Computed values

Mg2GeBr6 [P-31m] | r²SCAN+rVV10 | m* of holes parallel to the (001) plane: 2.1 m0 | hole effective mass along [001]: 1.1 m0
K2Sb2Te3S [P1] | r²SCAN+rVV10 | electric field gradient Vzz at S: 14.5 ×10²¹ V/m² | asymmetry parameter η of the S EFG tensor: 0.40 | magnitude of CQ(S): 24.3 MHz | highest zero-field quadrupole resonance frequency of the S nuclei: 12.4 MHz
RbTl2ZnBr5 [I4/mcm] | r²SCAN+rVV10 shifted to the HSE06 gap | E_onset (direct absorption, α = 1/μm): 3.98 eV | theoretical onset–gap separation (E_onset − E_gap): 0.17 eV | E_onset (direct absorption, α = 10/μm): 4.31 eV | optical absorption coefficient for vertical transitions at a wavelength of 589 nm: 0.00 per μm | ideal solar cell efficiency for a 0.5 μm thick absorber with direct absorption only: 0.1 %
Eu3PaO6 [R-3] | r2SCAN | saturation magnetization: 1.37 T | spin polarization at the Fermi level: 100 %
NiAg2Zn5 [I4/mmm] | r2SCAN | real relative permittivity (n² − k²) at 633 nm: -5.9 | imaginary part of the relative permittivity at 633 nm: 16
Y2IrAu3Ga4 [P-4m2] | r2SCAN | ε″ (interband, 0.5 eV): 61 | ε″ (interband, 0.75 eV): 37 | ε″ (interband, 1 eV): 32 | ε″ (interband, 1.25 eV): 24 | ε″ (interband, 1.5 eV): 19 | ε″ (interband, 2 eV): 15
Ag2FeSbO6 [P21/c] | r²SCAN+U | effective hole mass parallel to b: 5.1 m0 | mh* (11° from a*): 10 m0 | effective hole mass along a direction tilted 11° from the c axis: 12 m0
Y12Fe6Bi [Im-3] | r2SCAN | fractional change in magnetic moment per fractional change in volume: 0.88 | bulk modulus (K): 53.4 GPa